DFT results

formula; system; functional; remark; transition-state energy (relative to the separated reactants) [eV]; activation barrier (from the adsorbed state) [eV]; reaction energy (from the separated reactants to the adsorbed products) [eV]; reaction energy (from the separated reactants to the separated products) [eV]
amorphous SiO2 with 4.1 OH per nm²; "reaction [C2H2N3]* + MoCl5 → Cl* + [C2H2N3]MoCl4 at a full inhibitor layer of 1,2,4-triazole (bound by triazole + OH* → C2H2N3* + H2O; 3.4 per nm²), 1.45 nm² cell"; HSE06-D3(BJ)//r2SCAN+rVV10; "not checked against measurements; one patch of a glass that a learned potential made; the slab has a lower form"; -0.27; 1.26; -0.62; 0.24